Simulation summary

HgZnGa3As3Se2 (C2, no. 5) | r2SCAN+rVV10 | theoretical smallest direct gap: 0.75 eV
IrSbP (P21/c) | r2SCAN+rVV10 | mean atomic volume: 18.5 Å^3/atom
Rh4Pd2Pt (R3m) | r²SCAN (remark: the magnetic order is undecided) | net magnetic moment μ: 0.00 μ_B/atom
Hg2Cd6ZnTe3Se6 (Imm2, no. 44) | r2SCAN+rVV10 | mean atomic volume: 29.7 Å^3/atom